First-principles data

* zincblende zinc monosulfide (F-43m, #216): DFT-HSE06 calculated E_g 3.28 eV; vs lab value: band gap 3.8 eV (zincblende, direct)
* AlB2-type lutetium diboride: DFT-r2SCAN weighted surface energy of the Wulff shape 2.27 J m-2, flatness of the Wulff construction 1, elongation of the Wulff polyhedron 1.07, Wulff shape sphericity Ψ 0.93, formation energy at a particle size of 5 nm -0.566 eV atom⁻¹